Computed values

Q: What does SevenNet-0 (machine-learned potential) give for the (11-20) surface of LiTaO2 (P63/mmc) (7.2 Å film)?
A: The surface energy per unit area is 1.65 J/m².

Task: estimate the r2SCAN+rVV10 result for the PdTa5 (101) surface (P4/mmm, #123) (12.4 Å slab).
Answer: surface energy per unit area 2.99 J/m²

Task: estimate the MACE-MPA-0 (machine-learned potential) result for the (11-20) surface of GaAl3As3Sb (P3m1) (8.2 Å film).
Answer: surface energy per unit area 0.49 J/m²

Q: What does SOGGA give for the Zn2NBr (100) surface (Pna21, #33) (6.2 Å slab) (remark: doubtful: it includes the strain energy of another functional's geometry)?
A: The surface energy per unit area is 0.53 J/m².

Task: estimate the DFT-r2SCAN result for the La2SbO2 (101) surface (I4/mmm, #139) (7.7 Å slab) (remark: doubtful: the cells may differ in a second way, such as a distortion that only some of them made, so their differences needn't come from the stated change).
Answer: surface energy per unit area 0.76 J/m²

Q: What does PBEsol+SOC give for the Ni3Ba (11-20) surface (R-3m, #166) (6.1 Å slab) (remark: doubtful: it includes the strain energy of another functional's geometry)?
A: The surface energy per unit area is 1.33 J/m².

Q: What does MACE-MPA-0 (machine-learned potential) give for the (110) surface of FeRh2In (Fm-3m) (8.7 Å film)?
A: The surface energy per unit area is 1.40 J/m².

Q: What does WC give for the Al2Ru (001) surface (I4/mmm, #139) (4.2 Å slab) (remark: doubtful: it includes the strain energy of another functional's geometry)?
A: The surface energy per unit area is 1.80 J/m².